Computed values

a free-standing (001) slab of monoclinic (P21/c) Hf0.5Zr0.5O2 with 6 cation layers (Hf and Zr ordered on alternate planes, each surface having 1 × (2 N in place of 3 O) per 27 Å²) was studied in PBEsol on r2SCAN+rVV10 geometries (remark: not checked against measurements), where its specific surface energy (mean of both faces, relative to the crystal and free NH3 and H2O at 0 K) equals 4.65 J/m², its energy with respect to the bulk monoclinic (P21/c) phase and isolated NH3 and H2O molecules at 0 K equals 1286.3 meV per cation, its parent bulk phase energy with the monoclinic (P21/c) bulk set to zero equals 0.1 meV per cation, its ΔE_rxn for the bare film reacting with NH3 to release H2O, per 3 O exchanged for 2 N (negative = exothermic) equals 5.028 eV and its absolute value of the vacuum-level discontinuity across the film equals 0.04 eV. Within r2SCAN on r2SCAN+rVV10 geometries, a free-standing (110) film of 8 cation layers cut from polar orthorhombic (Pca21) ZrO2 (polar axis c, with 3 HCl taken up on each face per 37 Å² cell) (remark: not checked against measurements) is found to have a specific surface energy (mean of both faces, relative to the crystal and free HCl at 0 K) of -0.36 J/m², a total energy referenced to the bulk monoclinic (P21/c) crystal and isolated HCl molecules at T = 0 K of -55.7 meV per cation, a parent bulk phase energy with the monoclinic (P21/c) bulk set to zero of 50.0 meV per cation and an integral adsorption energy per HCl, starting from the uncovered film (negative for exothermic uptake) of -1.561 eV. a free-standing (010) slab of monoclinic (P21/c) HfO2 with 2 cation layers (zero adsorbate coverage) was studied in r2SCAN on r2SCAN+rVV10 geometries (remark: not checked against measurements; it may have no barrier to the lower form; only metastable), where its specific surface energy (mean of both faces) equals 2.35 J/m², its relative energy with the bulk monoclinic (P21/c) phase set to zero equals 1929.8 meV per cation and its absolute value of the vacuum-level discontinuity across the film equals 0.01 eV. Within HSE06 on r2SCAN+rVV10 geometries, a freestanding anatase (I41/amd) TiO2 (112) slab with 6 cation layers (1 O replaced by 2 F apiece on each surface per 29 Å² cell) (remark: not checked against measurements) is found to have a specific surface energy (mean of both faces, relative to the crystal and free HF and H2O at 0 K) of 0.07 J/m², a substitution energy per O replaced with 2 F, relative to the clean slab, with HF as reactant and H2O as by-product (negative if exothermic) of -1.466 eV, an absolute value of the vacuum-level discontinuity across the film of 0.01 eV and an ionization energy shift with respect to the bare film (referenced to the bulk band edge, average of both faces) of 0.65 eV. a free-standing (100) film of 6 cation layers cut from body-centred tetragonal (P42/mnm) GaN (indices based on a 5.5 × 5.5 × 3.2 Å unit cell, 2×1 supercell, coverage of 2 HF per 35 Å² on each side) was studied in LDA on r2SCAN+rVV10 geometries (remark: not checked against measurements), where its specific surface energy (mean of both faces, relative to the crystal and free HF at 0 K) equals -0.73 J/m², its total energy referenced to the bulk P63mc wurtzite crystal and isolated HF molecules (T = 0 K) equals -8.1 meV per cation, its energy of the crystal that it was cut from relative to the bulk wurtzite (P63mc) phase equals 124.9 meV per cation and its integral adsorption energy per HF, starting from the uncovered film (negative for exothermic uptake) equals -2.243 eV. Within r2SCAN+rVV10//rev-vdW-DF2, a (301)-oriented CoSi surface in P2_13, no. 198 (outer planes as cut: Co/Co/Co/Si at depths of 0.0/0.1/0.3/0.6 Å) (remark: not checked against measurements) is found to have a specific surface energy (at mid-range chemical potentials) of 2.94 J/m².